Computed values

gas-phase ligand exchange CoCp2 + AlH3 → CoHCp + AlH2Cp by ωB97X-D3(BJ) -> r(Co–H) for the bond formed in the first product 1.57 Å, Co-H Mayer BO (bond formed, product 1) 0.98, Hirshfeld stockholder charge on the first product's cobalt atom 0.26 e, new Al–C bond length in the second product 2.23 Å, MBO of the newly formed Al–C bond in product 2 1.88, Hirshfeld charge on Al in the second product 0.40 e